ordered ZnTe0.75S0.25 (space group P-43m, #215) (-1.6% biaxial strain in the (001) plane) was studied in PBEsol (remark: without LO-TO splitting), where its maximum zone-center phonon frequency (no LO-TO splitting) equals 268 1/cm.

ScGa3C3 (space group P-6m2, #187) was studied in PET-OMat-S (machine-learned potential) (remark: without LO-TO splitting), where its maximum zone-center phonon frequency (no LO-TO splitting) equals 594 1/cm.

Within PBEsol, C5Si (space group P3m1, #156) (+0.75% biaxial strain in the (0001) plane) (remark: without LO-TO splitting) is found to have a maximum zone-center phonon frequency (no LO-TO splitting) of 1229 1/cm.

YInN2 (space group R-3m, #166) (at 3 GPa) was studied in PBEsol (remark: without LO-TO splitting), where its maximum zone-center phonon frequency (no LO-TO splitting) equals 556 1/cm.